According to r²SCAN shifted to the HSE06 gap, 51R-SiC [R3m] has an onset of direct absorption at 1 per μm of 4.88 eV, a theoretical onset above band gap of 1.94 eV, an onset of direct absorption at 10 per μm of 5.41 eV, a direct absorption at 589 nm of 0.00 per μm and an efficiency of an ideal solar cell 0.5 μm thick by direct absorption of 0.0 %. At the r²SCAN+rVV10 shifted to the HSE06 gap level, C26H28Cl2CuN4Se4 [P-1] shows an onset of direct absorption at 1 per μm of 2.83 eV, a theoretical onset above band gap of 0.03 eV, an onset of direct absorption at 10 per μm of 4.66 eV, a direct absorption at 589 nm of 0.00 per μm and an efficiency of an ideal solar cell 0.5 μm thick by direct absorption of 1.6 %.